Calculated properties

- an O vacancy with 2 N in place of 2 O beside it near the interface of amorphous Al2O3 on amorphous InGa3Zn2O8, 0.3 Å into the amorphous InGa3Zn2O8 from interface 1: TASK (remark: one site in one model; shallow levels aren't counted; the defect moves or rebonds away from this site; includes a wider rearrangement of the stack) preferred charge state for a Fermi level at the valence band top of amorphous InGa₃Zn₂O₈ 4 e, stable defect charge for the Fermi level at the bottom of the conduction band of amorphous InGa₃Zn₂O₈ -2 e
- missing O atom with H added, near the boundary of amorphous HfO₂ on amorphous InGa₃Zn₂O₈, within non-crystalline InGa₃Zn₂O₈, 0.7 Å from interface no. 1: TASK (remark: one site in one model; shallow levels aren't counted; the passivant doesn't stay bonded at the defect; its depth differs with its charge) preferred charge state for a Fermi level at the valence band top of amorphous InGa₃Zn₂O₈ 3 e, stable defect charge for the Fermi level at the bottom of the conduction band of amorphous InGa₃Zn₂O₈ 1 e